First-principles data

clean Ru(0001) relative to clean a-HfO₂, initial uptake of bis(ethylcyclopentadienyl)ruthenium with no inhibitor, precursor partial pressure 10 Pa | transition-state theory on rev-vdW-DF2//r²SCAN+rVV10 (no better than guessing on published processes) (remark: this method missed its lab check on sticking probabilities; first steps on ideal surfaces, not a film's selectivity; one patch of a glass that a learned potential made; this approach missed its lab check on selectivity; uptake on Ru(0001) may be too high; uptake on bare HfO2 may be too low) | common logarithm of the uptake-rate ratio Ru(0001)/bare HfO₂ at 250 °C: 16.7 | common logarithm of the uptake-rate ratio Ru(0001)/bare HfO₂ at 350 °C: 15.3